{"formula": "tetragonal CeAgO", "sg": "P4/nmm", "xc": "MACE-MPA-0 (machine-learned potential)", "VRH shear modulus G [GPa]": 30.72, "VRH-averaged elastic modulus E [GPa]": 79.33, "elastic modulus C11 [GPa]": 103.8, "elastic modulus C12 [GPa]": 46.43, "elastic modulus C13 [GPa]": 42.74, "elastic modulus C33 [GPa]": 98.85}
{"formula": "cubic Ru2Si", "sg": "Fm-3m", "case": "at a pressure of 4 GPa", "xc": "MS1", "D(E) averaged from about 0.2 eV below to about 0.2 eV above EF [states/eV per atom]": 1.068, "average Fermi velocity [10⁵ m/s]": 5.168}
{"formula": "cubic HfPtZn2", "sg": "Fm-3m", "xc": "MACE-MPA-0 (machine-learned potential)", "remark": "without LO-TO splitting", "highest phonon wavenumber at q = 0 (without LO–TO splitting) [cm^-1]": 183}
{"formula": "rhombohedral Cs3TeO3F3", "sg": "R3", "xc": "r2SCAN meta-GGA", "ΔEf [eV/atom]": -2.15}
{"formula": "KCa2TaO5", "sg": "Immm", "xc": "r2SCAN+D3(BJ)-ATM", "total (electronic + ionic) dielectric constant": 21.2}
{"formula": "MgZnZrTiN4", "sg": "P2/m", "xc": "HSE06 hybrid DFT", "average bond length from Mg to its 6 closest atoms [Å]": 2.209, "average bond length from Zn to its 6 closest atoms [Å]": 2.285}
{"formula": "Cu2Sb-type MnGeAl", "sg": "P4/nmm", "xc": "HSE12", "D(E) averaged from about 0.2 eV below to about 0.2 eV above EF [states/eV per atom]": 0.445}
{"formula": "InGa3As4", "sg": "Pmm2", "case": "+1% biaxial strain in the (010) plane, other dimensions held", "xc": "AM05", "elastic strain energy [meV/atom]": 2.155, "mean in-plane stress (negative in compression) [GPa]": 1.335}
{"formula": "triclinic NbTe2Br2", "sg": "P-1", "xc": "r2SCAN+D3(BJ)", "electron effective mass [m_0]": 0.85}
{"formula": "monoclinic BaGeAs2O8", "sg": "C2/m", "case": "-1% (001) biaxial strain", "xc": "HSE12s", "calculated bandgap energy [eV]": 5.64}
{"formula": "orthorhombic La2MnCoSi6", "sg": "Amm2", "case": "-2.25% (001) biaxial strain", "xc": "DFT (PBEsol)", "remark": "without LO-TO splitting", "highest phonon wavenumber at q = 0 (without LO–TO splitting) [cm^-1]": 413}
{"formula": "tetragonal Nb4VRu", "sg": "P4/mmm", "xc": "DFT (PBEsol)", "resistivity–mean free path product in the basal plane [10⁻¹⁶ Ω m²]": 6.284, "ρ0λ along c [10⁻¹⁶ Ω m²]": 12.17, "ν (Hill average)": 0.383, "longitudinal sound velocity vl (polycrystalline) [km/s]": 5.572, "aggregate shear-wave velocity VS [km/s]": 2.424, "ΘD (elastic) [K]": 323.0}
{"formula": "tetragonal V8Pd", "sg": "I4/mmm", "case": "at a pressure of 1.5 GPa", "xc": "r2SCAN+SOC", "D(E) averaged from about 0.2 eV below to about 0.2 eV above EF [states/eV per atom]": 0.997}
{"formula": "Cd2Sn2PAs3", "sg": "C2", "xc": "r2SCAN meta-GGA", "remark": "without LO-TO splitting", "highest phonon wavenumber at q = 0 (without LO–TO splitting) [cm^-1]": 320}
{"formula": "Hf2Ti3Ir", "sg": "R-3m", "xc": "HISS", "lowest Γ-point phonon frequency excluding acoustic modes (imaginary reported as negative) [cm^-1]": 90.36}
{"formula": "trigonal Lu5YO9", "sg": "P3m1", "xc": "PET-OMAD-S+D3(BJ) (machine-learned potential)", "remark": "doubtful: it relaxed to a cell whose proportions differ from the given one's by over 8%", "lowest Γ-point phonon frequency excluding acoustic modes (imaginary reported as negative) [cm^-1]": 67.85}
{"formula": "hexagonal FeGaO3", "sg": "P63/mmc", "xc": "HSE06 hybrid DFT", "remark": "not the ground state; without LO-TO splitting", "highest phonon wavenumber at q = 0 (without LO–TO splitting) [cm^-1]": 681}
{"formula": "rhombohedral Ca2SbI", "sg": "R-3m", "xc": "PET-OMAD-S (machine-learned potential)", "average volume per atom [Å^3/atom]": 33.3}
{"formula": "cubic BaSrPb", "sg": "F-43m", "xc": "TASK", "electron effective mass [m_0]": 0.77}
{"formula": "tetragonal Ca2Au", "sg": "I4/mmm", "xc": "DFT-LDA", "ΔEf [eV/atom]": -0.58}
{"formula": "monoclinic BaSr3Mg2As4", "sg": "Cm", "case": "+1.5% strain along the [001] axis, no transverse cell relaxation", "xc": "TASK", "calculated minimum vertical band gap [eV]": 2.403}
{"formula": "hexagonal YTlSSe", "sg": "P-6m2", "xc": "r2SCAN meta-GGA", "lowest Γ-point phonon frequency excluding acoustic modes (imaginary reported as negative) [cm^-1]": 33.10, "ε∞ (isotropic average)": 6.899, "directionally averaged long-wavelength refractive index": 2.627, "birefringence (ne − no)": 0.129}
{"formula": "trigonal RbRhTe2", "sg": "P-3m1", "case": "in the KRhTe2 lattice", "xc": "GW (G0W0@r2SCAN)", "calculated minimum vertical band gap [eV]": 1.489}
{"formula": "orthorhombic Cd3SSe2", "sg": "Cmc21", "xc": "DFT-LDA", "remark": "doubtful: it includes the strain energy of another functional's geometry", "ΔEf [eV/atom]": -0.58}